Crystal & Symmetry & Functional & Transparency bandwidth above the lowest plasmon energy [eV] & Photon-energy span of the hyperbolic band [eV] & Chroma in the L*a*b* color space & L* value & Colour coordinate a* & CIELAB yellow-blue coordinate b* \\
\hline
Ba$_{2}$PtGa & R3m & r²SCAN & 0.00 & 0.00 & 21 & 79 & -9 & 19 \\
TlCa$_{4}$O$_{5}$ & I4/m & r2SCAN+rVV10 & 0.67 & 1.28 & 12 & 46 & -2 & -12 \\
ScNb$_{2}$O$_{6}$ & P2$_{1}$/c & r²SCAN & 2.40 & 0.05 & 12 & 36 & -5 & -11 \\
La4SbTe2 & I-42d & r2SCAN+rVV10 & 0.00 & 0.00 & 32 & 58 & 32 & 0.0 \\
Bi$_{6}$TaO$_{12}$ & R$\bar{3}$ & r2SCAN+rVV10 & 0.00 & 0.24 & 4 & 48 & -2 & -4 \\
Heusler MgNi$_{2}$Sb & - & r²SCAN & 0.00 & 0.00 & 14 & 82 & -8 & 12 \\
Y$_{4}$P$_{3}$S & I4/mmm & r2SCAN+rVV10 & 0.28 & 0.00 & 4 & 61 & -2 & -3 \\
Y3S4 & C2/m & r2SCAN+rVV10 & 1.59 & 0.01 & 12 & 39 & -2 & -12 \\
Y2GeO2 & I4/mmm & r2SCAN+rVV10 & 0.59 & 1.97 & 65 & 78 & 1 & 65 \\
Ba$_{4}$LaO$_{5}$ & I4 & r2SCAN+rVV10 & 2.58 & 0.00 & 18 & 24 & -9 & -15 \\
YZr4N6 & C2/m & r²SCAN & 0.65 & 0.05 & 10 & 59 & -6 & -8 \\
Ni$_{2}$FeO$_{4}$ & Fd$\bar{3}$m & r²SCAN & 0.41 & 0.00 & 9 & 61 & -1 & -8 \\
Pr$_{2}$Nd$_{3}$Se$_{6}$ & C2/m & r²SCAN & 0.78 & 0.00 & 29 & 33 & 13 & -26 \\
cubic BaVO$_{3}$ & - & r²SCAN & 1.11 & 0.00 & 13 & 52 & -4 & -12 \\